First-principles data

Compound, Space group, System, Theory, net magnetization [μ_B/atom]
Au3Ni4, C2/m, spins ferromagnetic, AM05, 0.25